First-principles data

With ωB97M-V/SMD//B3LYP-D4 with 12 explicit outer waters and a learned potential's vibrations, we obtain for the aqueous conversion of [PbF(H2O)3]⁺ (seesaw, singlet) to [PbF(H2O)5]⁺ (pentagonal pyramidal, singlet) (balanced by liquid water) (remark: not checked against measurements; unsure by about 10 kJ/mol) a standard Gibbs energy change at 25 °C of 24.0 kJ/mol.
Calculations on gaseous RuF(CO)3 (name: tricarbonylfluororuthenium) with PBE0-D3(BJ)//ωB97X-D3(BJ) (remark: not checked against measurements) yield a vertical ionization energy of 9.26 eV, an adiabatic ionization energy of 8.09 eV, a vertical electron affinity of 2.25 eV, an adiabatic electron affinity of 2.66 eV and an anion vertical detachment energy of 3.50 eV.
Calculations on the dissociation of gaseous RhBr(CO)₃ into RhBr(CO)₂ and CO with PBE0-D3(BJ)//ωB97X-D3(BJ) (remark: not checked against measurements) yield a bond dissociation energy at 0 K of 1.45 eV.
With HSE06, we obtain for a F-for-C substitution next to a vacant C site in 4H-CSi (in its lowest form at each charge) (remark: not checked against measurements) a lowest principal value of the elastic dipole (positive if it expands the crystal) (charge 0) of -14.2 eV, a middle principal value of the elastic dipole (positive if it expands the crystal) (charge 0) of 12.6 eV and a highest principal value of the elastic dipole (positive if it expands the crystal) (charge 0) of 18.4 eV.
Calculations on gallium-doped ZrO₂ in the polar Pca2_1 phase, Ga on 12.5% of cation sites with compensating V_O on 3.12% of O sites ((111) film at +2% biaxial strain, one quasi-random Zr28Ga4O62 cell, single domain, axis 1 the long one and 3 along the polarization as counted from fluorite) with r²SCAN (remark: not checked against measurements; the polar phase is strongly distorted) yield a piezoelectric constant d33,f of a clamped film (along its normal) of 1.16 pm/V.
With r²SCAN, we obtain for interstitial H at the I3 (T2) stacking fault on (0001) in Ge [P6₃/mmc] (charge +1) a Bader charge of H (on the lowest site in or beside the fault) of -0.39 e, a distance from H to its nearest atom (on the lowest site in or beside the fault) of 1.663 Å, a Bader charge of H (far from the fault) of -0.40 e and a distance from H to its nearest atom (far from the fault) of 1.659 Å.
With r²SCAN, we obtain for an O atom (bonded to 3 In and 1 Ga; to 3 In without the defect; 3.04 Å from the defect) at an O vacancy holding one H (charge -1; as H on metal; the missing O was bonded to 3 In and 1 Ga; nearest metals In at 2.1 Å, Ga at 2.2 Å, In at 2.5 Å, In at 2.7 Å and In at 3.7 Å) in amorphous indium-gallium oxide (3:1 In:Ga) (remark: such values missed their lab check; a learned potential made the glass; it may ionize in a larger cell; metals trap two of the electrons, and in HSE06 such forms are almost never as stable as charge +1) a quadrupole coupling C_Q of ¹⁷O of -2.88 MHz and a field-gradient asymmetry η of 0.48.
With RPBE ΔSCF on r2SCAN+rVV10 geometries, we obtain for a surface Al atom (bonded to 6 Ru and 4 Al, and to Mg of the adsorbate; 0.1 Å below the adsorbate-free surface's top heavy atom) beside reacted MgCp2 (split into C5H5Mg (on Al and Ru) and C5H5 (on Ru)) on bare RuAl(110) (coverage 1.00 per nm²) (remark: its lab check passed, but had no case like this; its calibration, in a metal, may not carry over; other products may be lower) a core-level Al 2p3/2 binding energy (from the Fermi level, calibrated to one measured line) of 71.77 eV.
Calculations on the band of the symmetric C-H stretch of CH3 bonded to C (mixed with the antisymmetric C-H stretch of CH3 bonded to N; one mode per cell) at the reacting site after the step O-H* + O-Hf(NEtMe)3* → (O)2Hf(NEtMe)2* + HNEtMe (earlier: Hf(NEtMe)4 binds at O-H and loses NEtMe as HNEtMe) on amorphous SiO₂ surface with 4.1 OH groups per nm² (1.5 nm² cell) with r2SCAN+rVV10 (remark: such values missed their lab check in r2SCAN+rVV10; one small patch, and a learned potential made the glass; the product may have lower forms) yield a harmonic wavenumber of 3019 cm-1, an anharmonic wavenumber (Morse estimate) of 2889 cm-1 and a harmonic wavenumber with D in place of H of 2168 cm-1.
Calculations on an isolated pair of neutral Ge and Pt atoms (lowest electronic state found, relative to the separate atoms) with scalar-relativistic PBE0 (remark: not checked against measurements; lacks spin-orbit coupling, which matters here) yield an interaction energy (1.6 Å apart) of 6.003 eV, an interaction energy (1.8 Å apart) of -1.650 eV and an interaction energy (2 Å apart) of -4.193 eV.
Calculations on a Si atom (bonded to 3 O and C) of gaseous trimethoxy(methyl)silane (SiMe(OMe)3) (isolated molecule) with HSE06 ΔSCF on r2SCAN+rVV10 geometries yield a core-level Si 2p3/2 binding energy (from the vacuum level, calibrated to one measured line) of 107.34 eV and a core-level Si 2p3/2 binding-energy shift (relative to Si bonded to 4 H in gaseous SiH4) of 0.24 eV.
Calculations on an adlayer of acac on Ir(111) (1.03 nm² cell, acac: acetylacetonate) with rev-vdW-DF2 yield a work function (3.9 per nm²) of 3.44 eV and a mean Bader charge per adsorbate (3.9 per nm²) of -0.64 e.
Calculations on the first transition state in the aqueous cleavage of the Si-O bond of Si(NHSiH3)(OSiH3)(OH)-OSiH3 (a cluster model of silicon oxynitride) by water (helped by H3PO4) (3 further explicit waters, etchant at 1 mol/L, associative path; at this point: Si-O forms) with ωB97M-V/SMD//B3LYP-D4 yield a Si-O Wiberg bond order (bond to the leaving group) of 0.75, an intrinsic atomic orbital charge on the central Si of 1.89 e, an intrinsic atomic orbital charge on the leaving O of -1.00 e and a Si-O Wiberg bond order (forming bond) of 0.19.
With HSE06 on r2SCAN geometries, we obtain for an O atom (bonded to 3 In and 1 Ga; 3.30 Å from the defect) at interstitial H (charge -1; as H on metal; nearest metals Zn at 1.7 Å, Ga at 1.9 Å, Zn at 2.6 Å, Ga at 2.9 Å and In at 3.0 Å) in amorphous In-Ga-Zn oxide (In:Ga:Zn = 1:2:1) (remark: such values missed their lab check; a learned potential made the glass; usually not the lowest form at this charge; includes a lasting rearrangement of the glass) a quadrupole coupling C_Q of ¹⁷O of -3.20 MHz.
With CCSD(T)//ωB97X-D3(BJ), we obtain for the dissociative (e,2e) reaction of gas-phase SiH₂(PH₃) leading to neutral SiH(PH₃) and the H⁺ ion (remark: not checked against measurements) a thermochemical threshold energy at 0 K of 16.80 eV.
With r2SCAN on r2SCAN+rVV10 geometries, we obtain for an S atom (bonded to H and C, and to Ti of the surface) of intact adsorbed EtSH on bare TiN(100) surface (coverage 0.86 per nm²) a Bader charge of S (ground state) of -0.06 e, a Bader charge of S (with the core hole, counting its charge) of -0.20 e and an adsorbate's gain of Bader electrons with the core hole (which overstates the charge transfer) of 0.86.
With LDA, we obtain for wurtzite GaN alloyed with Sc at 41.7% of the cation sites ((0001) film at -1% biaxial strain, one quasi-random Ga28Sc20N48 cell, single domain) (remark: the same calculation in r2SCAN+rVV10 missed its lab check) a piezoelectric constant d33,f of a clamped film (along its normal) of 7.47 pm/V.
Calculations on the P self-interstitial in GaP (in its lowest form at each charge) with HSE06 (remark: it may have changed its form; a charge isn't stable at this strain; not checked against measurements) yield a transition level above the valence band top at +2% biaxial strain in the (001) plane in the most favourable orientation (+1/0) of 1.105 eV.
With ωB97X-D3(BJ), we obtain for gaseous PHCl2⁻ (doublet, anion of: dichlorophosphine) a zero-point energy of 0.258 eV.
With HSE06, we obtain for Al on N's site in wurtzite AlN [P63mc] (charge 0, spin 1, about C3v symmetry, nucleus: Al with 4 Al at 2.29 to 2.33 Å, part of the defect and with the most spin) (remark: the isotropic part lacks core polarization) a principal ²⁷Al hyperfine value (smallest in size) of 23.5 MHz, a principal ²⁷Al hyperfine value (middle in size) of 23.5 MHz and a principal ²⁷Al hyperfine value (largest in size) of -69.9 MHz.
Calculations on the reaction GaCl2* + F* + SiCl4(g) → GaCl3* + SiFCl3(g) at a top Ga atom (originally bonded to 3 N and 3 F) on GaN(0001), with three F for every four top Ga atoms (1.40 nm² cell) with RPBE//r2SCAN+rVV10 (remark: not checked against measurements; a state may be metastable; the polar slab has an unscreened field) yield a reaction energy of the ligand's uptake of -0.64 eV.
With rev-vdW-DF2//r2SCAN+rVV10, we obtain for the reaction Hf(MeCp)2Me(OMe) → C14H19HfO* + H* (by C-H scission; Hf(MeCp)2Me(OMe) = methoxo(methyl)bis(methylcyclopentadienyl)hafnium) at a full inhibitor layer of acetic acid (bound by AcOH → C2H3O2* + ½ H2; 7.6 per nm²), less one molecule per cell, on clean ruthenium (0001) surface (1.57 nm² cell) (remark: not checked against measurements) a transition-state energy (relative to the separated reactants) of 1.57 eV, an activation barrier (from the adsorbed state) of 2.08 eV and a shift of the transition-state energy by the inhibitor (inhibited less uninhibited surface, each at its best site) of 3.29 eV.
With scalar-relativistic r2SCAN, we obtain for an isolated pair of neutral Cr and Hf atoms (lowest electronic state found) an energy of the next electron configuration found above the lowest (1.6 Å apart) of 0.44 eV, an energy of the next electron configuration found above the lowest (1.8 Å apart) of 0.32 eV and an energy of the next electron configuration found above the lowest (2 Å apart) of 0.02 eV.
Calculations on interstitial C at the coincidence interface of Pnma NiSi(010) with Ta-terminated WC-type TaN(0001) (one solute atom per 1.42 nm², matched at 5:19 surface cells, rotated by 7.4°, TaN strained by 3.5% and -3%) with r²SCAN (remark: not checked against measurements; an idealized interface, with no sites tried inside the TaN; the host has moments that may be an artifact; the conductor would break within itself first) yield a free-surface segregation energy from an interstitial site in bulk NiSi (negative if bound) (solute on the NiSi fracture surface) of -2.36 eV.